Calculated properties

WC gives Al2PSb(11-20) surface (P3m1, no. 156) (8.2 Å film) an electron affinity (EA) of 3.8 eV. PBE predicts that a neutral selenium-on-sulfur antisite (Se_S) in ZnCd2SSe2 (Cm, no. 8) (30-atom cell) has a theoretical largest Eg near the Fermi energy of 0.699 eV and a theoretical energy gap between occupied and unoccupied states of 0.699 eV. PBEsol predicts that a cadmium dopant on a tin site (Cd_Sn) in NaCl-type SnP (1 in 16) has a N(E) within ~0.4 eV of EF of 0.306 states/eV per atom. PBE+D3(BJ) gives a nanosheet of Hf2ZrSe6 (C2/m, no. 12) (1 layer) an ionisation energy of 5.5 eV. r2SCAN gives a neutral In-on-Ga antisite (site 2 of 2) in InAlGa2O6 (P1) (30-atom cell, from the pure elements) a defect formation energy of 1.0 eV. PET-OMat-S (machine-learned potential) gives CrNbS4 (Cm) (remark: doubtful: it includes the strain energy of another functional's geometry) an E_form of -0.8 eV per atom. r2SCAN predicts that a neutral silicon monovacancy (V_Si) (site 2 of 4) in WMo3Si8 (C2/m, no. 12) (36-atom cell) has an average outward displacement of the defect's nearest neighbors of -0.010 Å and a maximum host-atom displacement of 0.098 Å. PBE gives a nanosheet of In5GaTe4Se2 (remark: doubtful: it includes the strain energy of another functional's geometry) an E_form of -0.4 eV per atom. PBE predicts that orthorhombic NiGe(010) surface (3.5 Å film) has a workfunction of 4.8 eV. PBE gives wurtzite MgTe(11-20) surface (P63mc, no. 186) (4.6 Å film) a theoretical band gap of 3.0 eV. When bulk MgTe (β, wurtzite, P63mc) is measured, the band gap is 3.49 eV (direct). HSE06@PBE gives beta-Li2SO4 (P21/c) a theoretical lowest direct band-gap energy E_dir of 7.946 eV. PBE predicts that a neutral C vacancy (site 1 of 4) in C2Si (P3m1) (under -1.2% of biaxial strain in the (0001) plane ({111} on the underlying cubic axes), 24-atom cell) has a theoretical largest Eg near the Fermi energy of 0.337 eV and a theoretical energy gap between occupied and unoccupied states of 0.241 eV. rev-vdW-DF2 predicts that P substituting for Se in WMoSeTe3 (P3m1) (1 in 4) (remark: doubtful) has a substitution energy of 1.0 eV. LDA gives Ge2SiN4(010) surface (P21/m, no. 11) (7.6 Å film) (remark: doubtful: it includes the strain energy of another functional's geometry) a surface energy σ of 2.5 J/m2. LDA gives SnO2 (P3221, no. 154) (remark: doubtful: it includes the strain energy of another functional's geometry) an E_form of -1.6 eV per atom. Measurements on SnO2 (tetragonal, P42/mnm) find a formation enthalpy of -577.63 kJ/mol (298 K). LDA gives a neutral nitrogen monovacancy (V_N) in Ge3N4 (I-43d, no. 220) (28-atom cell) a theoretical largest Eg near the Fermi energy of 0.733 eV and a theoretical energy gap between occupied and unoccupied states of 0.000 eV. PBE gives a tungsten dopant on a niobium site (W_Nb) in TaNb2C3 (P-3m1, no. 164) (1 in 8) a N(E) within ~0.4 eV of EF of 0.349 states/eV per atom. PBE predicts that MgSnN2(11-20) surface (P3m1, no. 156) (3.5 Å film) has a surface energy σ of 1.1 J/m2. r2SCAN predicts that a neutral germanium monovacancy (V_Ge) in IrPdGe (P4/nmm, no. 129) (24-atom cell) has a N(E) within ~0.4 eV of EF of 0.723 states/eV per atom. PBE predicts that a nickel dopant on a platinum site (Ni_Pt) in PtHgSn (F-43m, no. 216) (1 in 8) has a N(E) within ~0.4 eV of EF of 0.433 states/eV per atom. PET-OMAD-S (machine-learned potential) predicts that Sn4GeSeTe4(11-20) surface (R3m, no. 160) (6.6 Å film) has a surface energy σ of 0.5 J/m2. PBEsol predicts that Ga3AlAs4 (I222, no. 23) (under +0.5% of biaxial strain in the (100) plane) (remark: doubtful) has a lattice parameter a of 5.662 Å. SevenNet-l3i5+D3(BJ) (machine-learned potential) predicts that Br substituting for S (site 3 of 4) in InGa3S4 (P3m1) (1 in 16) has a substitution energy of -0.3 eV. RPBE gives VN(10-10) surface (P63/mmc, no. 194) (9.5 Å film) a N(E) within ~0.2 eV of EF of 0.664 states/eV per atom. PBEsol gives Hf3ZrPt4Ge4 (P-43m, no. 215) an effective mass of electrons of 1.01 m0. PBE+D3(BJ) predicts that an oxygen dopant on a chlorine site (O_Cl) in Ba2F2BrCl (P4mm, no. 99) (1 in 4) has a net magnetic moment of the simulation cell (spin only) of 1 μB and a highest spin moment of any atom of 0.976 μB. rev-vdW-DF2 predicts that W2GeSi3(110) surface (P4mm, no. 99) (6.9 Å film) (remark: doubtful) has a N(E) within ~0.2 eV of EF of 0.649 states/eV per atom. PBE+D3(BJ) predicts that a selenium dopant on an arsenic site (Se_As) in Sr2AsF (P4/mmm, no. 123) (under -3% of biaxial strain in the (001) plane (on the ordered crystal's own axes), 1 in 8) (remark: doubtful: it includes the strain energy of another functional's geometry) has a substitution energy of -0.7 eV. PBEsol predicts that a neutral Ce-on-Mn antisite in CeMn2Ge2 (I4/mmm) (25-atom cell) has a N(E) within ~0.4 eV of EF of 1.561 states/eV per atom and a highest spin moment of any atom of 1.983 μB. optB88-vdW predicts that SrNi2Ge2(101) surface (I4/mmm, no. 139) (11.5 Å film) (remark: doubtful: it includes the strain energy of another functional's geometry) has a surface energy σ of 1.1 J/m2. r2SCAN gives In4AlP2As3(11-20) surface (R3m, no. 160) (4.2 Å film) an ionisation energy of 5.6 eV. PBEsol gives a neutral silver monovacancy (V_Ag) in SrAg2 (Imma, no. 74) (24-atom cell) a N(E) within ~0.4 eV of EF of 0.409 states/eV per atom.